According to HSE06@PBE, AgInSeS [I2₁2₁2₁, #24] (biaxial ε_∥ = +2%, (010) plane) has a calculated band gap of 1.03 eV.

At the WC level, Cs2HfVBr6 [P-3m1] shows a calculated band gap of 0.00 eV.

At the GW (G0W0 from PBE) level, rock-salt silver monochloride [Fm3̄m, #225] shows a calculated band gap of 2.13 eV. Measurements on it find a band gap of 3.2 eV (298 K).

According to LDA, NiZnNI [R3m, #160] has a calculated band gap of 0.00 eV.

According to PBE+D3(BJ), In2Ga2Se3Te [Cm] (+3% biaxial strain in the (100) plane, other dimensions held) has a calculated band gap of 0.16 eV.

At the revTPSS level, TeMoO6 [P21/m] (on the lattice of WMoO6) shows a calculated band gap of 0.00 eV.

At the HSE06@PBE level, Tl₂Na₂OBr₂ [I4/mmm, #139] shows a calculated band gap of 1.46 eV.

According to PBE, Ti₂PtAg [P4/mmm, #123] has a calculated band gap of 0.00 eV.

At the HSE06@PBE level, BaSrZrSnO6 [P4/mmm] (remark: doubtful: the step to a band edge, which was taken from another method's bands, may not hold here) shows a calculated band gap of 3.67 eV.

At the HSE06@PBE level, HfMoO5 [I4mm] (at 7.5 GPa) shows a calculated band gap of 2.86 eV.

At the revPBE+D3(BJ) level, a sheet of LaOBiS2 (+0.8% biaxial strain in its plane) shows a calculated band gap of 0.95 eV.

At the HSE06@PBE level, Ag₂PbSbI [P3m1, #156] shows a calculated band gap of 0.93 eV.